formula, space group, case, method, remark, result, expt.
chalcopyrite copper gallium telluride, #122, "+3% uniaxial strain along [100], other dimensions held", PET-OMat-S (machine-learned potential), without LO-TO splitting, ω_max(Γ) 187 cm⁻¹, -
cubic Eu2FeH6, #225, +1% biaxial strain in the (001) plane, LC-ωPBE, -, magnetic moment per atom 1.56 Bohr magnetons per atom, -
Rb2SnH6, P-3m1, -, r²SCAN+SOC, -, mh* (harmonic average over directions) 0.929 m0, -
rhombohedral BiAlO3, R3c, -, PBEsol, -, total (electronic + ionic) dielectric constant 54.0, "static permittivity 94.2 (rhombohedral, ceramic, 298 K)"